Calculated properties

DFT (r2SCAN) gives Sn2Cd3Se2Te3 (space group C2/m) (+0.75% isotropic strain within the (001) plane) a lattice constant a of 14.29 Å, a lattice constant b of 4.359 Å, a lattice constant c of 10.51 Å, a density of 6.583 g/cm³, a mean distance to the nearest neighbour of 2.875 Å and a shortest distance from Cd to its first shell of neighbours of 2.831 Å. revTPSS predicts that Mg3Sn3Se2Te4 (space group C2/m) (+3% uniaxial strain along [001]) has a calculated smallest direct gap of 0.541 eV. hybrid DFT (HSE06) predicts that CaPbAg4Ge2S8 (space group P222) has a density of 4.989 g/cm³, a mean distance to the nearest neighbour of 2.381 Å, a lattice constant a of 6.822 Å, a lattice constant b of 7.196 Å, a lattice constant c of 7.326 Å and a mean distance from the Pb site to its 8 nearest neighbours of 3.228 Å. rVV10 gives cobalt thiogallate (space group P-3m1) an energy of formation of -0.67 eV/atom. DFT (PBEsol) gives BaSeF6 (space group C2) a volume of 14.8 Å³/atom. hybrid DFT (HSE06) predicts that IrKSe2 (space group P-3m1) (with the lattice vectors of KIrS2) has a bulk modulus of 115 GPa. DFT (PBEsol) predicts that Co3Pt2 (space group P-3m1) (+1.5% biaxial strain in the (0001) plane, other dimensions held) has a mean distance to the nearest neighbour of 2.521 Å, a shortest distance from Pt to its first shell of neighbours of 2.617 Å and a longest distance from Pt to its first shell of neighbours of 2.896 Å. DFT (PBEsol) gives CrHfZr4N6 (space group C2/m) a bulk modulus of 165 GPa. DFT-LDA predicts that CrTiZr2S8 (space group P-3m1) has a density of states within about 0.4 eV of the Fermi level of 0.337 states/eV per atom, a spin polarisation near the Fermi level of 46.00 % and a largest spin moment on one atom of 2.243 μB. PET-OMAD-S (machine-learned potential) predicts that Y2Zn2In (space group P4/mbm) has a volume of 21.9 Å³/atom. MACE-MPA-0 (machine-learned potential) predicts that 1T-tin diselenide (space group P-3m1) (remark: doubtful: it includes the strain energy of another functional's geometry) has an energy of formation of -0.35 eV/atom. In the lab, SnSe2 (P-3m1) shows a formation enthalpy of -124.7 kJ/mol, or -0.4308 eV/atom (298 K). HSE06+D3 predicts that xenon (space group Fm-3m) (at 4 GPa) has a calculated smallest direct gap of 7.694 eV and a hole mass (harmonic mean over directions) of 0.807 m_e. Experiment gives Xe (fcc, Fm-3m) at ambient pressure a band gap of 9.3 eV.